Simulation summary

1. orthorhombic MgPb4S4Se(100) surface in Imm2, 4.1 Å slab: LDA E_surf 0.45 J m-2
2. Sr2PbO4-type cadmium stannate, Al atom occupying a Sn lattice site (AlSn), 1/4 substitution: BEEF-vdW total spin magnetic moment of the cell 0.999 Bohr magnetons, highest spin magnetic moment among all atomic sites 0.153 Bohr magnetons
3. LaIrNi2 in R3m, (11-20) surface, 8.4 Å film: rMS-RPBEl average DOS within approximately ±0.2 eV of the Fermi level 1.108 states/eV per atom
4. monoclinic TiTa5(100) surface in P2_1/m, 10.7 Å slab: HSE06 average DOS within approximately ±0.2 eV of the Fermi level 1.079 states/eV per atom
5. SrB2S4 in P2/m, O substituting for S (site 2 of 2), 1 in 16: SevenNet-0+D3(BJ) (machine-learned potential) substitutional energy -2.36 eV
6. NbRu3 in P63/mmc: HSE06 computed band gap 0.00 eV [expt.: NbRu3 (phase not stated): band gap 0 eV (a metal, no gap)]
7. tetragonal Ca4GeTe5 in I4: r²SCAN mh* (harmonic average over directions) 0.728 mₑ, median energy of optical transitions 4.165 eV
8. monoclinic Pb2RuBiO6(001) surface in P2_1/c, 4.2 Å slab: r²SCAN (remark: not the ground state) magnetization M 0.10 Bohr magnetons per atom